Within r2SCAN meta-GGA, tetragonal Rh3CuAl2 (#123) (remark: −1.91 eV and −2.45 eV on other faces) is found to have a r2SCAN-calculated sulfur adsorption energy ΔE_S of -2.68 eV.
monoclinic Cu4AuZn (#12) (slab: large) was studied in r2SCAN meta-GGA, where its r2SCAN-calculated sulfur adsorption energy ΔE_S equals -1.31 eV and its E_ads(H) − E_ads(S) (r2SCAN) equals 1.11 eV.
Within r2SCAN meta-GGA, orthorhombic Ho3Pt2Ga9 (#71) (remark: −2.03 eV on another face) is found to have a r2SCAN-calculated sulfur adsorption energy ΔE_S of -2.501 eV.
Within r2SCAN meta-GGA, orthorhombic LaMgNi2 (#62) (remark: −3.31 eV on another face) is found to have a r2SCAN-calculated sulfur adsorption energy ΔE_S of -2.66 eV.
The (011) surface of SrPdCu (Imma) (slab: large) was studied in r2SCAN meta-GGA, where its r2SCAN-calculated sulfur adsorption energy ΔE_S equals -2.668 eV.